Computed values

r²SCAN+D3(BJ) run on nitrogen (N) (space group C222_1), under an applied pressure of 1 GPa finished: optical transition energy (median) = 11.67 eV
G0W0+BSE run on Ga5H9 (space group I4mm), under an applied pressure of 0.5 GPa finished: optical transition energy (median) = 6.077 eV
Hartree-Fock run on In2CuNaSe4 (space group C2) finished: optical transition energy (median) = 12.69 eV
rev-vdW-DF2 run on ZnAuI3 (space group C2/m), using the InZnI3 cell parameters (remark: doubtful: a control may not isolate what it is meant to, or may not be quite as described) finished: optical transition energy (median) = 5.409 eV
DFT-r2SCAN run on PtFr2F6 (space group Fm-3m) finished: optical transition energy (median) = 12.39 eV
rev-vdW-DF2 run on krypton (Kr) (space group P6_3/mmc) finished: optical transition energy (median) = 12.39 eV
SCAN run on CaTi2O5 (space group P-1) finished: optical transition energy (median) = 6.810 eV
mBJ run on Nb2Mg3O8 (space group C2/m), -3% axial strain in the [100] direction finished: optical transition energy (median) = 9.214 eV